Calculated properties

Within DFT (PBEsol), Mo$_{4}$SSe$_{7}$ [P3m1, #156] (+1.6% biaxial (0001) strain at constant perpendicular cell length) is found to have a calculated band gap of 0.43 eV.
Within DFT (r2SCAN), sodium silicide (NaSi) [Pm$\bar{3}$m, #221] is found to have a calculated band gap of 0.00 eV.
Within DFT (PBE), HgAg$_{2}$Sr [Cmcm, #63] (uniaxial ε_[001] = +3.6%, ε$_{⊥}$ = 0) (remark: doubtful) is found to have an energy relative to the unstrained cell of 5.643 meV/atom.
Within DFT (PBEsol), rock-salt LaSe [Fm-3m] (remark: without LO-TO splitting) is found to have a highest zone-center phonon of 188 cm-1.
TiLa$_{2}$MgO$_{6}$ [R$\bar{3}$, #148] was studied in DFT (PBEsol), where its static dielectric constant equals 54.9. Measurements on La(Mg0.5Ti0.5)O3 (alloy) find a static permittivity of 27.6 (ceramic, at 7.1 GHz).
InCaLiF$_{6}$ [P$\bar{3}$1c, #163] was studied in PET-MAD-S 1.6 (machine-learned potential), where its lowest optical phonon at the zone centre (negative if imaginary) equals 83.96 cm⁻¹.
Within DFT (PBE), AlScCu$_{2}$O$_{4}$ [C2/m, #12] is found to have a lowest optical phonon at the zone centre (negative if imaginary) of 92.71 cm⁻¹ and a mean electronic relative permittivity of 5.794.
KMgSb [P4/nmm] was studied in DFT (r2SCAN), where its shear modulus (Hill average) equals 16.10 GPa, its Young's modulus (Hill average) equals 39.85 GPa, its elastic constant C11 equals 59.58 GPa, its elastic constant C12 equals 7.33 GPa and its elastic constant C13 equals 14.47 GPa.
rhombohedral silver bismuth selenide was studied in r²SCAN+rVV10 (remark: doubtful: it includes the strain energy of another functional's geometry), where its energy relative to the P4/mmm structure equals -102.0 meV/atom.
GaAl2N3 [P3m1] was studied in PET-OMat-S (machine-learned potential) (remark: without LO-TO splitting), where its highest zone-center phonon equals 759 cm-1.
AlGa$_{7}$Sb$_{8}$ [Pmm2, #25] (-0.8% equibiaxial strain in (001)) was studied in DFT (LDA), where its volume equals 27.6 Å³/atom.
Within DFT (PBE), an atomically thin sheet of NbTaIn$_{2}$P$_{4}$I$_{4}$ (remark: doubtful) is found to have an ionization potential of 5.50 eV.